Task: estimate the DFT (PBE) result for WMo<sub>3</sub>N<sub>2</sub> (Imm2, No. 44) ((100) in-plane biaxial strain of +1.6%, no out-of-plane cell relaxation).
Answer: average nearest-neighbour interatomic distance 2.136 angstrom, shortest N–X distance (X in the first shell) 2.125 angstrom and longest center-to-vertex distance in the N coordination polyhedron 2.164 angstrom

Q: What does PBE+U give for Gd<sub>2</sub>W<sub>3</sub>Si<sub>4</sub> (P2<sub>1</sub>/c, No. 14)?
A: The net spin moment is 1.56 Bohr magnetons per atom.